Ti6RhGa in Amm2 was studied in DFT (r2SCAN), where its principal component of the electric field gradient at the rhodium site equals 2.33 ×10²¹ V/m², its asymmetry parameter of the electric field gradient at Rh equals 0.10, its principal component of the electric field gradient at the gallium site equals -1.99 ×10²¹ V/m², its asymmetry parameter of the electric field gradient at Ga equals 0.95, its Ga quadrupolar coupling constant CQ (absolute value) equals 8.25 MHz and its highest pure quadrupole resonance frequency of gallium equals 4.70 MHz.